Calculated properties

When the reaction C5H9O2* + H2O → tBuCOOH + OH* at a full inhibitor layer of pivalic acid (bound by tBuCOOH + OH* → C5H9O2* + H2O; 3.3 per nm²) on amorphous HfO2 with 6.7 OH per 100 Å² of surface (A = 1.19 nm², P = 10 Pa) is calculated with transition-state theory on rev-vdW-DF2//r2SCAN+rVV10 (remark: r2SCAN+rVV10 missed its lab check on layers' densities and losses; a higher saddle may lie on the way; includes a rearrangement of the surface; one patch of a glass that a learned potential made), the log10 of the net rate per site in s⁻¹, ignoring competing reactions (150 °C) is -2.3, the log10 of the net rate per site in s⁻¹, ignoring competing reactions (250 °C) is -1.1, the log10 of the net rate per site in s⁻¹, ignoring competing reactions (350 °C) is -0.8 and the log10 of the net rate per site in s⁻¹, ignoring competing reactions (450 °C) is -0.6.